Computed values

monoclinic Ag2Au2Sn (Cm); PET-OMat-S (machine-learned potential); Debye temperature derived from elastic moduli 129.1 K
monoclinic ordered TiSi0.5Ge1.5 (Pm); PBEsol; Debye temperature derived from elastic moduli 507.0 K
V3Fe2 (P4/mmm); PBEsol; Debye temperature derived from elastic moduli 444.2 K
orthorhombic TaVGe (Imma); r2SCAN; Debye temperature derived from elastic moduli 394.1 K
orthorhombic K2LiGaP2 (Ibam); PBEsol; Debye temperature derived from elastic moduli 318.3 K
monoclinic ordered Rb1.5K0.5ZnSn (Pm); PET-OMat-S (machine-learned potential); Debye temperature derived from elastic moduli 128.2 K
hexagonal Hf6InPb (P-6m2); r2SCAN; Debye temperature derived from elastic moduli 216.1 K
tetragonal SrLa2 (I4/mmm); PBEsol; Debye temperature derived from elastic moduli 154.6 K